1. DyBiSe3 (R3m): HSE06+D3 (remark: 4f moments left out) magnetic moment 0.00 Bohr magnetons per atom
2. CaInI3 (Cmcm): hybrid DFT (HSE06) calculated smallest direct gap 3.80 eV
3. hexagonal KMo3Se3 (P6_3/m), (11-20) surface: DFT (r2SCAN) surface energy per unit area 0.25 J/m^2
4. cubic NiIrSi (F-43m), (111) surface: the study of adsorption in HSE06+D4 (starting from r2SCAN's structures) HSE06-D4 Ead of H -0.66 eV
5. monoclinic ordered ZnSn0.5Si0.5N2 (Pc): the study of doping limits (r2SCAN+rVV10, against HSE06's band edges) lowest Fermi level attainable by p-type doping, referenced to the VBM 1.06 eV, CBM energy minus n-type Fermi-level pinning energy 0.24 eV
6. monoclinic NiGeO2 (P2_1): r2SCAN+U magnetic moment 0.00 Bohr magnetons per atom
7. Sc4PdZn3 (P4/mmm): DFT (r2SCAN) mean atomic volume 18.3 Å³/atom
8. monoclinic CaFe2I8 (C2/m), (100) surface: DFT (r2SCAN) surface energy per unit area 0.04 J/m^2
9. hexagonal Zr2Ga3C4 (P6_3/mmc): DFT (r2SCAN) density 6.52 g/cm³, energy relative to competing phases 252 meV/atom, atomization energy per atom 5.80 eV atom⁻¹, DOS(EF) 0.12 per eV per atom
10. Pd5SnTe2 (I4/mmm), (001) surface: DFT (r2SCAN) ΔE_O* (r2SCAN) 2.54 eV, r2SCAN Ead(CO) -0.04 eV, E_ads(O) − E_ads(CO) (r²SCAN) 2.581 eV
11. hexagonal ZrMnGe (P-62m): DFT (r2SCAN) bulk modulus B0 119 GPa
12. orthorhombic HfCrSi (Pnma): DFT (r2SCAN) maximum magnetic moment on an individual atom 2.52 μB, saturation magnetic polarisation Js 0.00 T, magnitude of the spin polarisation P at the Fermi energy 0.00 %, energy gain of the FM state over the most stable alternative spin configuration -218 meV per magnetic atom
13. Ba16Sn7GeS32 (P1): DFT (r2SCAN) r2SCAN electronic dielectric constant 4.95
14. monoclinic HfZrO (P2_1/c): RPBE (remark: −1.68 eV on another face) OH adsorption energy using the revised PBE functional of Hammer, Hansen and Nørskov -2.216 eV
15. orthorhombic cobalt(II) orthosilicate (Pnma): DFT (r2SCAN) E_f -1.92 eV atom⁻¹; vs lab value: formation enthalpy -353 kcal/mol (single crystal, 298 K)
16. rhombohedral Sc4AsS3 (R-3m): DFT (r2SCAN) mean atomic volume 18.4 Å³/atom
17. Cu2SnTeS2 (Imm2): hybrid DFT (HSE06) calculated smallest direct gap 0.82 eV, calculated fundamental gap including spin–orbit effects 0.81 eV
18. Ce4OsGa (C2/c): r2SCAN+rVV10 density 9.67 g/cm³, energy relative to competing phases 28 meV/atom, atomization energy per atom 5.11 eV atom⁻¹, DOS(EF) 1.55 per eV per atom
19. BaGaAlSe4 (P4/nbm): DD-RSH-CAM with spin-orbit coupling calculated band gap 3.41 eV
20. CoMn2O4 (I41/amd): DFT (r2SCAN) maximum magnetic moment on an individual atom 3.28 μB, saturation magnetic polarisation Js 0.78 T, energy gain of the FM state over the most stable alternative spin configuration -111 meV per magnetic atom; vs lab value: CoMn2O4 (spinel): saturation moment per atom 0.014 μB (4 K)
21. cubic TmPaTc2 (Fm-3m), (110) surface: RPBE RPBE adsorption energy of H -0.81 eV, RPBE adsorption energy of S -2.92 eV, RPBE adsorption energy difference E_ads(H) − E_ads(S) 2.12 eV
22. MgScGaO4 (R3m): hybrid DFT (HSE06) calculated band gap 5.01 eV
23. cubic Gd3CuO6 (Ia-3): r2SCAN+rVV10 bulk modulus B0 134 GPa
24. orthorhombic distrontium silicide: G0W0@r2SCAN calculated difference between the direct and fundamental G0W0 band gaps without excitonic effects 0.00 eV